First-principles data

## Zr4SiC2 [Cmcm]
PET-MAD-S 1.6 (machine-learned potential) results
arithmetic mean of the Voigt and Reuss shear moduli: 102.9 GPa
aggregate Young's modulus Y (VRH): 250.4 GPa
Poisson's ratio (Voigt–Reuss–Hill average): 0.217
aggregate compressional wave velocity VP: 6.820 km s⁻¹
transverse wave speed cT in a polycrystalline solid: 4.101 km s⁻¹
Debye temperature from elastic constants: 534.0 K

## Al2InP3(010) surface [Cc], 5.9-Å-thick slab
PBEsol results
ionisation energy: 5.49 eV

## Bi2In2CuAg(110) surface [F222], 9.7-Å-thick slab
PET-MAD-S 1.6 (machine-learned potential) results
surface energy: 0.35 J/m²

## BiCoTlCl6(11-20) surface [P312], 10.0-Å-thick slab
HISS results
CBM depth below vacuum: 3.40 eV

## ZrSe2 [P-6m2]
r²SCAN+D3(BJ) results
ΔHf: -1.49 eV/atom

## beta-HgB4O7, neutral mercury monovacancy, 48 atoms/cell
HSE06 results
calculated largest eigenvalue gap in the neighborhood of the Fermi level: 4.362 eV
calculated energy gap between occupied and unoccupied states: 1.327 eV
total spin moment ms of the cell: 2 Bohr magnetons
largest atomic spin magnetic moment: 0.394 Bohr magnetons

## η-Sn4Au [Ccce]
optB88-vdW results
remark: doubtful: it includes the strain energy of another functional's geometry
ΔHf: 0.02 eV/atom
measured: Sn4Au (phase not stated): formation enthalpy = -9.25 kcal/mol (298.15 K)

## Zr2FeNi9 [P4/mmm]
r2SCAN results
D(E) averaged from about 0.4 eV below to about 0.4 eV above EF: 0.351 states/eV per atom
spin polarisation near the Fermi level: -47.27 %
largest atomic spin magnetic moment: 3.351 Bohr magnetons

## Cu8Sb [I4/mmm]
r2SCAN results
cell length a: 7.802 Å
lattice constant c: 3.754 Å
crystal density: 9.157 g/cm³
mean nearest-neighbour (NN) spacing: 2.510 Å
minimum atomic pair distance r_min: 2.470 Å

## GaPdO2(10-10) surface [R-3m], 8.4-Å-thick slab
r2SCAN results
D(E) averaged from about 0.2 eV below to about 0.2 eV above EF: 0.319 states/eV per atom

## PbLi2GeSe4(100) surface [I-42m], 10.3-Å-thick slab
optB86b-vdW results
remark: doubtful: it includes the strain energy of another functional's geometry
surface energy: 0.49 J/m²

## Sr3SiO5 [I4/mcm], La substituting for Sr (10-fold site), 1 in 12
r2SCAN results
cell length a: 6.854 Å
lattice constant c: 10.86 Å
avg. dopant–NN distance (10 neighbors): 2.785 Å
per-atom volume change ΔV/V0: -0.024 %

## Ga4PtRh3Sr2 [P-4m2], tin incorporated on the gallium sublattice (site 2 of 3), 1/16 substitution
HISS results
D(E) averaged from about 0.4 eV below to about 0.4 eV above EF: 0.289 states/eV per atom

## MoW [R3], neutral tungsten monovacancy (14-fold site), 32 atoms/cell
HSE03 results
D(E) averaged from about 0.4 eV below to about 0.4 eV above EF: 0.472 states/eV per atom

## Hf3Au5 [P4/mmm], neutral Au vacancy (site 3 of 3), 32-atom cell
r²SCAN-L results
D(E) averaged from about 0.4 eV below to about 0.4 eV above EF: 0.555 states/eV per atom

## Zn2KRb3Ge2 [Pm], neutral interstitial hydrogen atom, 32 atoms per supercell, pure elements as reference
LDA results
remark: doubtful: it includes the strain energy of another functional's geometry
ΔEf: 0.06 eV